Simulation summary

Q: What does transition-state theory on rev-vdW-DF2//r²SCAN+rVV10 give for (cyclopentadienyl)tris(dimethylamido)hafnium adsorbed on a full inhibitor layer of (dimethylamino)dimethyl(octyl)silane (bound by SiMe2(nOct)(NMe2) → SiC11H26N* + CH3*; 1.3 per nm²), less one molecule per cell, on clean W(110) (1.48 nm² cell, gas at 10 Pa) (remark: not checked against measurements; the inhibitors move aside, over an unknown barrier; with estimated vibrations)?
A: The log10 θeq of the intact molecule at 250 °C, neglecting reactions is -1.9.

Task: estimate the transition-state theory on HSE06-D3(BJ)//r²SCAN+rVV10 result for (cyclopentadienyl)tris(dimethylamido)hafnium adsorbed on surface-chlorinated (-111)-oriented monoclinic HfO2 carrying 2.3 terminally bound and 6.9 bridge-bonded Cl per nm² (1.31 nm² cell, gas at 10 Pa) (remark: not checked against measurements; includes the strain of a crowded layer).
Answer: log10 θeq of the intact molecule at 250 °C, neglecting reactions -7.0

Q: What does transition-state theory on r²SCAN+rVV10 give for HfCl4 adsorbed on a full inhibitor layer of phenol (bound by phenol → C6H5O* + ½ H2; 4.7 per nm²), less one molecule per cell, on clean Cu(111) (1.48 nm² cell, gas at 10 Pa) (remark: not checked against measurements; the inhibitors move aside, over an unknown barrier; with estimated vibrations)?
A: The log10 θeq of the intact molecule at 250 °C, neglecting reactions is -4.0.

Q: What does transition-state theory on rev-vdW-DF2//r²SCAN+rVV10 give for MoO2Cl2 adsorbed on a full inhibitor layer of 1-octanethiol (bound by OctSH → C8H17S* + ½ H2; 5.6 per nm²), less one molecule per cell, on clean TiN (100) facet (1.78 nm² cell, gas at 10 Pa) (remark: not checked against measurements; the adsorbed precursor has a lower state, perhaps behind a barrier; the reference layer relaxed to a lower form; with estimated vibrations)?
A: The log10 θeq of the intact molecule at 400 °C, neglecting reactions is -10.4.

Task: estimate the transition-state theory on HSE06-D3(BJ)//r²SCAN+rVV10 result for HfCl4 adsorbed on a full inhibitor layer of benzoic acid (bound by PhCOOH + OH* → C7H5O2* + H2O; 3.4 per nm²), less one molecule per cell, on amorphous SiO2 with 4.1 OH/nm² (1.45 nm² cell, gas at 10 Pa) (remark: not checked against measurements; one patch of a glass that a learned potential made; the slab has a lower form; with estimated vibrations).
Answer: log10 θeq of the intact molecule at 250 °C, neglecting reactions 0.0

Task: estimate the transition-state theory on optB88-vdW//r²SCAN+rVV10 result for bis(ethylcyclopentadienyl)ruthenium adsorbed on a full inhibitor layer of FC6H4NH2 (bound by FC6H4NH2 → C6H5NF* + ½ H2; 2.5 per nm²) on bare Ru(0001) (1.57 nm² cell, gas at 10 Pa) (remark: not checked against measurements; with estimated vibrations).
Answer: log10 θeq of the intact molecule at 250 °C, neglecting reactions -5.5

Task: estimate the transition-state theory on r²SCAN+rVV10 result for H2 adsorbed on β-Si3N4(0001) with 6.0 OH and 6.0 NH per nm², carrying the product of O-H* + Mo(MeCp)(CO)2(NO) → O-Mo(CO)2(NO)* + MeCpH (1.50 nm² cell, gas at 10 Pa) (remark: not checked against measurements; the precursor's own reaction is doubtful; the slab has a lower form).
Answer: log10 θeq of the intact molecule at 250 °C, neglecting reactions -8.6